Computed values

AgSnAsS$_{4}$ (space group Imma, no. 74) by r2SCAN => calculated direct gap E$_{g}$^dir 0.92 eV, calculated fundamental gap including spin–orbit effects 0.59 eV
C$_{16}$H$_{15}$ (space group P$\bar{1}$, no. 2) by r²SCAN+rVV10 => G-modulus 4.2 GPa, E-modulus 11.3 GPa, Poisson ratio 0.34, ρ$_{calc}$ 1.29 g/cc, incompressibility K 11.3 GPa, universal anisotropic index 2.5
K$_{2}$CAsPO$_{7}$ (space group P2$_{1}$/m, no. 11) by r2SCAN => V/N 16.8 Å^3/atom
La$_{8}$P$_{4}$Se$_{3}$ (space group C2/m, no. 12) by r²SCAN+rVV10 => La 5d orbital occupancy per atom 2.0, La 4f orbital occupancy per atom 0.2, La 4f-band center vs. E$_{F}$ (occupied states) -2.29 eV, P 3p orbital occupancy per atom 3.8, P 3p-band center vs. E$_{F}$ (occupied states) -2.55 eV, Se 4p orbital occupancy per atom 4.4
CuV$_{4}$Te$_{8}$ (space group F$\bar{4}$3m, no. 216) by HSE06 => calculated band gap E$_{g}$ 0.00 eV
C$_{12}$H$_{14}$Cl$_{4}$N$_{4}$O$_{2}$Pt (space group P$\bar{1}$, no. 2) by HSE06 => calculated band gap E$_{g}$ 2.74 eV
Sc3Al3C (space group Fd-3m) by r2SCAN => calculated band gap E$_{g}$ 0.00 eV
YbPt$_{4}$Hg (space group F$\bar{4}$3m, no. 216) by r2SCAN => DOS at the Fermi level 1.10 per eV per atom
Cs2ReBr4Cl2 (space group C2/m) by r²SCAN+rVV10 => m*$_{h}$,a 2.6 m_e, hole effective mass along the b axis 7.4 m_e, m$_{h}$* (∥ c) 8.2 m_e
Zr$_{8}$Fe$_{3}$Cu (space group C222, no. 21) by r2SCAN => average Bader volume of Zr 18.8 Å³, average Bader volume of Fe 19.8 Å³, average Bader volume of Cu 19.0 Å³
ScZr3Al8 (space group R3m) by r2SCAN => V/N 17.7 Å^3/atom
V$_{2}$O$_{3}$ (vanadium sesquioxide) (space group P1, no. 1) by r²SCAN+U shifted to the HSE06 gap => zero-frequency electronic refractive index 2.34, ion-clamped dielectric constant 5.46, refractive index n (λ = 589 nm) 2.44, long-wavelength Δn 0.071, birefringence value (Δn) at λ = 589 nm 0.086, Abbe number (ν$_{d}$) 16
Rb2HgF8 (space group C2/m) by r2SCAN => F–F nearest-neighbor distance 1.42 Å, d$_{NN}$(Hg–F) 2.07 Å, d$_{NN}$(Rb–F) 2.83 Å
LiSrGdTe3 (space group Cmcm) by r²SCAN+rVV10 shifted to the HSE06 gap => calculated excess of the optical onset over the energy gap 0.67 eV, absorption threshold for vertical transitions at α = 10 μm⁻¹ 2.66 eV, direct absorption coefficient at 589 nm 0.071 per μm, photovoltaic efficiency limit of a 0.5 μm film from direct optical transitions 12.1 %
TaNi$_{2}$Te$_{2}$Se (space group P2$_{1}$/m, no. 11) by r²SCAN+rVV10 => average partial charge on nickel by Bader partitioning -0.11 e, average partial charge on tantalum by Bader partitioning 1.49 e, average partial charge on tellurium by Bader partitioning -0.28 e, average partial charge on selenium by Bader partitioning -0.70 e
YCu$_{3}$O$_{2}$(SeO$_{3}$)$_{2}$Cl (space group Pmmn, no. 59) by r2SCAN => spontaneous magnetization 0.17 T